Computed values

We ran r2SCAN meta-GGA on MgHf3N (space group Pm-3m) and found that its density is 10.87 g/cm³, its mean distance to the nearest neighbour is 2.405 Å, its lattice constant a is 4.442 Å and its mean distance from the Hf site to its 2 nearest neighbours is 2.221 Å.
When CeIrAl4Ge2 (space group P4/mmm) is calculated with DFT (PBEsol), the density is 6.698 g/cm³, the mean distance to the nearest neighbour is 2.561 Å, the lattice constant a is 4.258 Å, the lattice constant c is 8.006 Å and the mean distance from the Ge site to its first shell of neighbours is 2.354 Å.
We ran DFT (PBEsol) on monoclinic Al2Ge2Te7 (space group C2/m) and found that its density is 5.611 g/cm³, its mean distance to the nearest neighbour is 2.725 Å, its lattice constant a is 7.966 Å, its lattice constant b is 11.91 Å, its lattice constant c is 7.044 Å and its β of the conventional cell is 104.6 °.
We ran r2SCAN meta-GGA on tetragonal RuMnV4 (space group P4/mmm) and found that its density is 7.827 g/cm³, its mean distance to the nearest neighbour is 2.536 Å, its lattice constant a is 2.923 Å, its lattice constant c is 8.935 Å and its mean distance from the Mn site to its 8 nearest neighbours is 2.502 Å.